When HCOOH adsorbed on Ru(10-15) precovered with 2.2 tmm per nm² (1.35 nm² cell, tmm: trimethylenemethane) is calculated with optB88-vdW//rev-vdW-DF2 (remark: the same calculation in rev-vdW-DF2 missed its lab check on clean surfaces; the layer rearranges into a lower form than its reference; an adsorbed state may be short-lived; the search may have missed a lower arrangement of the layer), the adsorption energy (negative if bound) is -1.29 eV and the change in adsorption energy from the clean surface (positive if weaker) is 0.00 eV.
We ran ωB97M-V/SMD//B3LYP-D4 on the aqueous cleavage of the Si-H bond of Si(OSiH3)2(SiH3)-H (a cluster model of silicon's native oxide) by HF2⁻ (3 further explicit waters, etchant at 1 mol/L, associative path) (remark: this method missed its lab check) and found that its gas-phase electronic part of the Gibbs energy barrier at 25 °C is -30.4 kJ/mol, its continuum solvation part of the Gibbs energy barrier at 25 °C is 30.9 kJ/mol, its zero-point part of the Gibbs energy barrier at 25 °C is 0.3 kJ/mol, its thermal enthalpy part of the Gibbs energy barrier at 25 °C is 0.2 kJ/mol and its entropic (-TΔS) part of the Gibbs energy barrier at 25 °C is 57.3 kJ/mol.
When P on the Al site (P$_{Al}$) in α-aluminium oxide (R-3c) (charge state -1, C3 symmetry) is calculated with RPBE at r2SCAN's lattice, the mean distance from P to 3 O neighbours (for the defect's P) is 1.901 Å.
We ran optB88-vdW//rev-vdW-DF2 on the reaction Ru(Me-amd)* + H* → Ru* + HMe-amd* on Al/Ru-terminated RuAl(110) (HMe-amd: N,N'-dimethylacetamidine, Me-amd: N,N'-dimethylacetamidinate) (remark: the same calculation in rev-vdW-DF2 missed its lab check; the saddle is only one stage's, and another may be higher; DFT didn't follow the whole path) and found that its activation barrier from the separately adsorbed reactants is 1.89 eV.
We ran harmonic transition-state theory on rev-vdW-DF2 on the decomposition of (CH$_{3}$)$_{3}$CNH$_{2}$* into CH$_{3}$C(CH$_{2}$)(CH$_{3}$)NH$_{2}$* and H* over Ir(111) with MeCp preadsorbed at 1.9 × 10¹⁴ cm⁻² (periodic surface cell of 1.61 square nanometres) (remark: this method missed its lab check on clean surfaces' barriers; any barrier to entering the layer is left out; may be too fast, as any rise to the separated fragments isn't counted) and found that its log10 of the reaction probability per collision from the gas (300 °C, if the layer doesn't block it) is -1.3.
We ran RPBE//rev-vdW-DF2 on HCHO* → HCO* + H* on Mo(110) precovered with 12.5 CO/nm² (periodic surface cell of 1.12 square nanometres) (remark: the barrier may be too high, as the path starts above the reactants' lowest state; the reactant is unbound in this method, so this means little) and found that its activation barrier from the adsorbed reactant is 0.58 eV.
We ran ωB97M-V/SMD//B3LYP-D4 with no outer waters on [Hf(C$_{2}$H$_{3}$O$_{2}$)$_{2}$(OH)$_{4}$]2- (solvent: water) (distorted pentagonal bipyramidal, singlet, ligand bound by 3 carboxyl O; ligand, in any protonation state: acetate) and found that its intrinsic atomic orbital charge on Hf is 1.63 e, its mean intrinsic atomic orbital charge per acetate ligand is -0.68 e, its mean intrinsic atomic orbital charge per hydroxide ligand is -0.57 e and its intrinsic atomic orbital charge on the most positive H is 0.378 e.
When an O atom (bonded to 1 Al at 1.84 Å and 2 Hf at 2.07 to 2.19 Å; bonded to the added Al; 2.2 Å into the monoclinic HfO2(010) from the electrode's outer plane) at Al on Ti's site (0.4 Å outside the electrode's outer plane) in a stack of monoclinic HfO$_{2}$(010) slab contacted on both sides by TiN(001) is calculated with r2SCAN ΔSCF (remark: atoms' shifts narrowly missed their lab check; one small model of the interface; the stack has a lower, rebuilt form; the oxide's binding energies are probably too high), the core-level O 1s binding energy (from the Fermi level, calibrated to one measured line) is 530.72 eV.